Simulation summary

Q: What does DFT-PBEsol give for CsRb2BiF6 in R3?
A: The incompressibility is 24 GPa.

Q: What does PET-OMat-S (machine-learned potential) give for tetragonal IrPtZnZr in I-4m2, No. 119?
A: The incompressibility is 185 GPa.

Q: What does rVV10 give for monoclinic B2F8V in C2/m, No. 12?
A: The incompressibility is 18 GPa.

Task: estimate the DFT-PBEsol result for monoclinic Ba4CoCuO6 in C2/m, No. 12.
Answer: incompressibility 84 GPa

Q: What does PET-OMat-S (machine-learned potential) give for tetragonal AlGePt5 in P4/mmm, No. 123?
A: The incompressibility is 193 GPa.

Task: estimate the PET-OMat-S (machine-learned potential) result for trigonal As2CsRbZn2 in P-3m1, No. 164.
Answer: incompressibility 27 GPa

Task: estimate the PET-OMAD-S+D3(BJ) (machine-learned potential) result for monoclinic Ga2In2S5Te in Cm, No. 8.
Answer: incompressibility 44 GPa

Q: What does SevenNet-l3i5 (machine-learned potential) give for tetragonal AgK5O2S in P4/mmm, No. 123?
A: The incompressibility is 24 GPa.

Task: estimate the DFT-PBEsol result for monoclinic Hf2NiS4 in Cm, No. 8.
Answer: incompressibility 82 GPa

Task: estimate the PET-OMat-S (machine-learned potential) result for Rb2TlI3 in Immm.
Answer: incompressibility 11 GPa

Task: estimate the PET-OMat-S (machine-learned potential) result for rhombohedral LiNaRbSb in R3m, No. 160.
Answer: incompressibility 12 GPa

Q: What does rVV10 give for monoclinic H2HfSSe in C2/m, No. 12?
A: The incompressibility is 19 GPa.

Task: estimate the DFT-PBEsol result for rhombohedral GaMg2O6Pt in R3, No. 146.
Answer: incompressibility 184 GPa

Task: estimate the DFT-PBEsol result for RbMgAsBrCl5 in P1.
Answer: incompressibility 17 GPa

Task: estimate the DFT-PBEsol result for NbZnPt2 in P4/mmm.
Answer: incompressibility 226 GPa

Q: What does DFT-PBEsol give for Ga5C3N in P63mc?
A: The incompressibility is 153 GPa.

Q: What does DFT-PBEsol give for monoclinic Ag2Ca4Ir3Rh in Cm, No. 8?
A: The incompressibility is 95 GPa.

Task: estimate the MACE-MPA-0 (machine-learned potential) result for Sn5Pb3O12 in P1.
Answer: incompressibility 65 GPa

Task: estimate the PET-OMAD-S (machine-learned potential) result for cubic TeW3 in Pm-3n, No. 223.
Answer: incompressibility 239 GPa

Task: estimate the SevenNet-l3i5 (machine-learned potential) result for orthorhombic S2Sc3Se in Cmcm, No. 63.
Answer: incompressibility 95 GPa

Q: What does MACE-MPA-0 (machine-learned potential) give for rhombohedral FeHf2LiO6 in R3, No. 146?
A: The incompressibility is 125 GPa.

Q: What does BLYP give for cubic Ba2Se6TiZr in Fm-3m, No. 225?
A: The incompressibility is 53 GPa.

Task: estimate the HISS result for RhZn2Al6 in P-62m.
Answer: incompressibility 98 GPa

Q: What does SevenNet-l3i5 (machine-learned potential) give for tetragonal AgFPbTe in P4/nmm, No. 129?
A: The incompressibility is 42 GPa.

Task: estimate the SevenNet-0 (machine-learned potential) result for orthorhombic Al3AsGaPSb2 in Amm2, No. 38.
Answer: incompressibility 55 GPa

Q: What does GAM give for tetragonal AgCs5O2Te in P4/mmm, No. 123?
A: The incompressibility is 15 GPa.

Task: estimate the rVV10 result for Hf2VS3Te3 in P3m1.
Answer: incompressibility 32 GPa

Q: What does DFT-PBEsol give for tetragonal Al2TaZn in P4/mmm, No. 123?
A: The incompressibility is 137 GPa.

Task: estimate the DFT-PBEsol result for orthorhombic AgPbRhS4 in Imma, No. 74.
Answer: incompressibility 78 GPa

Task: estimate the SevenNet-0 (machine-learned potential) result for tetragonal N3Sc4 in I4/mmm, No. 139.
Answer: incompressibility 163 GPa

Q: What does PET-OMAD-S (machine-learned potential) give for triclinic In2SSnTe4 in P1, No. 1?
A: The incompressibility is 15 GPa.

Q: What does PET-OMat-S (machine-learned potential) give for BeCu2SiTe4 in I-4?
A: The incompressibility is 54 GPa.